Q: What does RPBE//r²SCAN+rVV10 give for the reaction Ga (adatom) + In (top layer) → Ga (top layer) + In (adatom) (incorporation of an adatom) on adsorbate-free InP(110) (A_cell = 1.47 nm²) (remark: not checked against measurements)?
A: The incorporation energy (negative if favourable) is -0.62 eV.

Q: What does r²SCAN + transition-state theory with r²SCAN vibrations give for Pt2Al3 (space group P-3m1) (Al-rich by 0.2 at.%) (remark: this method missed its lab check on diffusion in compounds; a lower path may exist)?
A: The Arrhenius activation energy at 300 °C of the net-transport (not tracer) diffusivity of Al (in the basal plane) is 1.94 eV, the log10 of the net-transport (not tracer) diffusivity of Al in cm²/s at 100 °C (in the basal plane) is -28.6, the log10 of the net-transport (not tracer) diffusivity of Al in cm²/s at 300 °C (in the basal plane) is -19.5, the log10 of the net-transport (not tracer) diffusivity of Al in cm²/s at 400 °C (in the basal plane) is -17.0, the prefactor of the net-transport (not tracer) diffusivity of Al (in the basal plane) is 0.004 cm²/s and the activation volume of the net-transport (not tracer) diffusivity of Al (in the basal plane) is -0.54 atomic volumes.

Task: estimate the harmonic transition-state theory on r²SCAN+rVV10//rev-vdW-DF2 result for the reaction CCHC* → CHC* + C* on Si-terminated HfSi(210) (axes b < c < a) (remark: the same calculation in rev-vdW-DF2 missed its lab check on barriers; the surface itself rearranges).
Answer: log10 of the backward rate constant in s⁻¹ (300 °C, per site at unit coverages) 4.8

Task: estimate the r²SCAN+rVV10 result for cluster of 6 Au atoms on Ru(0001) (lowest-energy isomer identified, without surface reaction) (remark: this method missed its lab check; a larger cell may hold a lower, longer shape; the program warned about an electronic state).
Answer: binding energy per atom against isolated adatoms (positive if bound) 0.18 eV, energy to detach one atom as an isolated adatom 0.29 eV, energy per atom relative to the bulk metal -0.11 eV, binding energy per atom against free atoms (positive if bound) 3.93 eV, energy to split into adsorbed clusters of 4 and 2 atoms 0.47 eV and energy to split into adsorbed clusters of 3 and 3 atoms 0.38 eV